gas-phase ion-pair formation e⁻ + AlMe2(NMe2) → AlMe2⁺ + NMe2⁻ + e⁻ | B2GP-PLYP-D3(BJ)//ωB97X-D3(BJ) (remark: not checked against measurements) | thermodynamic threshold energy at 0 K: 9.71 eV
wurtzite-type ZnO with magnesium substituted on 25% of the cation sites, stress-free, one quasi-random Zn36Mg12O48 cell, single domain | r²SCAN+rVV10 | clamped-ion e33: -0.54 C m⁻² | internal-strain contribution to the piezoelectric constant e33: 1.95 C m⁻² | C33 (clamped-ion): 299 GPa
neutral F atom interacting with a neutral Cd atom in vacuum, lowest electronic state found, relative to the separate atoms | scalar-relativistic CCSD(T) (remark: not checked against measurements) | interaction energy ΔE_int at 1.8 Å: -2.032 eV
one Na atom on free-standing monolayer 1H-NbS2 with one S vacancy in the upper face | rev-vdW-DF2 (remark: not checked against measurements) | through-sheet diffusion barrier from above, starting at the landing site: 4.27 eV | penetration barrier from below, relative to the landing site: 4.39 eV